- BiZnK in P4/nmm, No. 129: DFT (PBEsol) (remark: without LO-TO splitting) highest phonon wavenumber at q = 0 (without LO–TO splitting) 153 cm-1
- AuGaTe2 in I-42d: DFT-LDA (remark: without LO-TO splitting) highest phonon wavenumber at q = 0 (without LO–TO splitting) 210 cm-1
- Ti₃LuN₄ in P6₃/mmc, No. 194: HSE12s (remark: without LO-TO splitting) highest phonon wavenumber at q = 0 (without LO–TO splitting) 636 cm-1
- PdWV₆ in I4/mmm, No. 139: SevenNet-0 (machine-learned potential) (remark: without LO-TO splitting) highest phonon wavenumber at q = 0 (without LO–TO splitting) 211 cm-1
- TaScBa₂O₆ in P4/mmm, No. 123: SevenNet-0 (machine-learned potential) (remark: without LO-TO splitting) highest phonon wavenumber at q = 0 (without LO–TO splitting) 709 cm-1
- Mo₅Ta₃ in P4/mmm, No. 123: HSE06 hybrid DFT (remark: without LO-TO splitting) highest phonon wavenumber at q = 0 (without LO–TO splitting) 286 cm-1
- C₄H₁₂Br₄CuN₂ in C2/c, No. 15, at p = 3 GPa: SevenNet-0+D3(BJ) (machine-learned potential) (remark: without LO-TO splitting) highest phonon wavenumber at q = 0 (without LO–TO splitting) 3050 cm-1
- Hg₄PbSe₂Te₃ in C2/m, No. 12: SevenNet-0 (machine-learned potential) (remark: without LO-TO splitting) highest phonon wavenumber at q = 0 (without LO–TO splitting) 127 cm-1
- HgAuCsO₂ in Cmme, No. 67: MACE-MPA-0 (machine-learned potential) (remark: without LO-TO splitting) highest phonon wavenumber at q = 0 (without LO–TO splitting) 435 cm-1
- ErSBr in Pmmn, No. 59: PET-OMat-S+D3(BJ) (machine-learned potential) (remark: without LO-TO splitting) highest phonon wavenumber at q = 0 (without LO–TO splitting) 313 cm-1
- Pb₂SrBaTe₄ in P2/m, No. 10: DFT (PBEsol) (remark: without LO-TO splitting) highest phonon wavenumber at q = 0 (without LO–TO splitting) 121 cm-1
- AgSb2PSe2 in I-4m2: PET-OMat-S (machine-learned potential) (remark: doubtful: it relaxed to a cell whose proportions differ from the given one's by over 8%; without LO-TO splitting) highest phonon wavenumber at q = 0 (without LO–TO splitting) 189 cm-1
- Fe2AuPdNi4 in P4/mmm: SevenNet-0 (machine-learned potential) (remark: without LO-TO splitting) highest phonon wavenumber at q = 0 (without LO–TO splitting) 189 cm-1
- PtGaAlCu₆O₈ in F4̄3m, No. 216: MACE-MPA-0 (machine-learned potential) (remark: without LO-TO splitting) highest phonon wavenumber at q = 0 (without LO–TO splitting) 690 cm-1
- PtMnSi₂ in P2₁, No. 4: MACE-MPA-0 (machine-learned potential) (remark: without LO-TO splitting) highest phonon wavenumber at q = 0 (without LO–TO splitting) 381 cm-1
- PuS in Pm-3m: SevenNet-0 (machine-learned potential) (remark: without LO-TO splitting) highest phonon wavenumber at q = 0 (without LO–TO splitting) 155 cm-1
- AlGa₅Sb₄As₂ in Cm, No. 8: PET-OMat-S (machine-learned potential) (remark: without LO-TO splitting) highest phonon wavenumber at q = 0 (without LO–TO splitting) 332 cm-1
- SnMg2F6 in P-62m, +1% uniaxial strain along [0001]: DFT (PBEsol) (remark: without LO-TO splitting) highest phonon wavenumber at q = 0 (without LO–TO splitting) 452 cm-1
- hexagonal tripotassium bismuthide in P6₃/mmc, No. 194: r2SCAN meta-GGA (remark: without LO-TO splitting) highest phonon wavenumber at q = 0 (without LO–TO splitting) 128 cm-1
- Co8Ag in I4/mmm: EAM (force field) (remark: without LO-TO splitting) highest phonon wavenumber at q = 0 (without LO–TO splitting) 270 cm-1
- Mo2Ni7 in C2/m: EAM (force field) (remark: doubtful: it relaxed to a cell whose proportions differ from the given one's by over 8%; without LO-TO splitting) highest phonon wavenumber at q = 0 (without LO–TO splitting) 418 cm-1
- Ni₂LaSiN in Cmcm, No. 63: MACE-MPA-0 (machine-learned potential) (remark: without LO-TO splitting) highest phonon wavenumber at q = 0 (without LO–TO splitting) 434 cm-1
- FeSc₂Mg in P4/mmm, No. 123, +2% biaxial strain in (001), no Poisson relaxation: HSE12 (remark: without LO-TO splitting) highest phonon wavenumber at q = 0 (without LO–TO splitting) 291 cm-1
- MnNb₇ in I4/mmm, No. 139: HSE06 hybrid DFT (remark: without LO-TO splitting) highest phonon wavenumber at q = 0 (without LO–TO splitting) 251 cm-1